Computed values

Q: What does PBEsol give for wz-ZnO with a cation-site Mg concentration of 50% (stress-free, one quasi-random Zn24Mg24O48 cell) (remark: not checked against measurements)?
A: The electromechanical coupling factor kt² is 14.4 %.

Q: What does HSE06 on r²SCAN geometries give for an O atom (neighbours Ga at 1.88 Å (which has 4 O), Ga at 1.91 Å (5 O), Ga at 2.01 Å (5 O); 2.56 Å from the defect) at an O vacancy (charge +1; the missing O was bonded to 3 Ga; nearest metals Ga at 1.7 Å, Ga at 2.0 Å, Ga at 2.8 Å, Ga at 3.1 Å and Ga at 3.4 Å) in am-Ga2O3 (remark: a learned potential made the glass; it may ionize in a larger cell; this form is never the stable one in HSE06)?
A: The s-like net spin within the atom's PAW radius is 0.023 electrons and the p contribution to the atom's net spin in its projector augmented-wave (PAW) sphere is 0.051 electrons.

Q: What does r²SCAN+rVV10//rev-vdW-DF2 give for the reaction Al(C2H5)2I* → Al(C2H5)2* + I* on Al-terminated Al3Ti(110) (remark: the same calculation in rev-vdW-DF2 missed its lab check; the top lies below the separated reactants or products)?
A: The forward activation barrier from the adsorbed reactant is -0.02 eV and the transition-state energy referenced to the vapour-phase reactant is -1.45 eV.

Q: What does rev-vdW-DF2 give for CH3C(C)CH(ads) → CH3CCH(ads) + C(ads) on mixed-terminated (Al/Sc) Al3Sc(111) (remark: not checked against measurements; an adsorbed atom has sunk below the surface)?
A: The energy of reaction with all species adsorbed separately is -0.05 eV.